Computed values

We ran r2SCAN+rVV10 on 4-layer GaSe with AbbA BccB CbbC BaaB stacking (stacking listed bottom to top, anions in uppercase) (remark: not checked against measurements) and found that its E_VBM − E_vac (top-side vacuum, k at 0.07 of Γ→K) is -5.517 eV, its share of the VBM partial charge density in layer 1 from the bottom is 14 %, its share of the VBM partial charge density in layer 2 from the bottom is 35 %, its share of the VBM partial charge density in layer 3 from the bottom is 36 %, its share of the VBM partial charge density in layer 4 from the bottom is 15 % and its Γ-point CB edge position vs. top vacuum level is -3.797 eV.

We ran DD-PBE0 on HSE06 geometries on Mg on Hf's site next to interstitial Cu in monoclinic HfO2 (P21/c) (charge +2, spin 1/2, about C1 symmetry) and found that its N↑ − N↓ summed over all Cu atoms is 0.00 electrons, its N↑ − N↓ summed over all Hf atoms is -0.03 electrons, its N↑ − N↓ summed over all Mg atoms is 0.00 electrons and its N↑ − N↓ summed over all O atoms is 1.03 electrons.

When a C atom (in CH5GaN; bonded to 3 H and Ga) of the adsorbed product of the step O-GaMe2* + NH3 → O-GaMe(NH2)* + CH4 (earlier: GaMe3 binds at O-H and loses Me as CH4) on SiO2(101) (α-cristobalite, single SiOH: 4.9 nm⁻²) (adsorbed at an areal density of 0.61/nm²) is calculated with r2SCAN ΔSCF on r2SCAN+rVV10 geometries (remark: not checked against measurements; the product may have lower forms), the C 1s core-level shift relative to C bonded to 3 H and Ga in gas-phase GaMe3 is 0.41 eV, the initial-state C 1s CLS vs. C bonded to 3 H and Ga in gas-phase GaMe3 is 0.98 eV and the final-state part of the C 1s binding-energy shift vs. C bonded to 3 H and Ga in gas-phase TMGa is -0.57 eV.

When Ir migration by the vacancy mechanism in HfN (Fm-3m) (on Hf's site, paired with a vacancy of Hf) is calculated with r2SCAN (remark: not checked against measurements), the solute–vacancy binding enthalpy at 0 K (positive when the pair is bound) is 0.07 eV.

When CH2C(ads) → CHC(ads) + H(ads) on Al-terminated Ni2Al3(10-11) is calculated with r2SCAN+rVV10//rev-vdW-DF2 (remark: not checked against measurements), the energy change of the surface reaction, each species adsorbed on its own is 0.63 eV.

When the F–Sr complex (FO–SrZr) in m-ZrO2 (charge 0, spin 1/2, on the O site with 3 Zr at a mean 2.09 Å, about C1 symmetry, nucleus: Zr with 7 O at 2.05 to 2.25 Å, 3.12 Å from the atom with the most spin) is calculated with HSE06 (remark: this charge is never the stable one), the e²qQ/h (⁹¹Zr) is -22.7 MHz, the ηQ is 0.37, the spin density integrated over the atom's Voronoi cell is -0.004 electrons, the local s-channel spin population (PAW-sphere projection) is -0.001 electrons and the d-orbital spin population in the atom's PAW sphere is -0.003 electrons.

We ran r2SCAN on an O atom (bonded to 2 In, 1 Ga and 1 Zn; 3.13 Å from the defect) at an O vacancy (charge +2; the missing O was bonded to 1 In and 2 Ga; nearest metals Ga at 1.9 Å, In at 2.0 Å, Ga at 2.2 Å, In at 2.9 Å and Ga at 3.6 Å) in amorphous 2:3:1 indium-gallium-zinc oxide (remark: such values missed their lab check; a learned potential made the glass; includes a lasting rearrangement of the glass) and found that its oxygen-17 quadrupolar coupling C_Q is 3.03 MHz and its asymmetry parameter η of the electric field gradient tensor is 0.28.

We ran HSE06-D3(BJ)//r2SCAN+rVV10 on the ligand transfer F* + AlCl(CH3)2 → Cl* + AlF(CH3)2, which hands Cl to a top Hf atom (originally bonded to 6 F; already with 1 Cl in place of as many F) on HfF4(100) (lateral cell area of 1.52 nm²) (remark: r2SCAN+rVV10 missed its lab check on barriers; a higher saddle may lie on the way; a lower path may exist; the saddle may be that of another motion) and found that its ΔE‡ relative to the adsorbed state is 0.79 eV, its apparent activation barrier relative to the separated reactants is -0.97 eV, its reverse activation barrier relative to the adsorbed products is 0.28 eV and its overall barrier height with desorption, max(Ej − Ei) for state j after state i is 2.10 eV.